DFT results

[r2SCAN on r2SCAN+rVV10 geometries] bare Cu(111) surface, surface Cu atom (bonded to 9 Cu, and to Si of the adsorbate; level with the adsorbate-free surface's top heavy atom; one of 2 alike) beside reacted SiH2I2 (split into H2ISi (on Cu) and I (on Cu)), at a coverage of 1.14/nm² (remark: other products may be lower): ground-state Bader charge of Cu = 0.01 e, Bader charge on core-ionised Cu, counting the hole's positive charge = 0.51 e, CLS_max − CLS_min for Cu 2p3/2 over like atoms (initial state) = 0.34 eV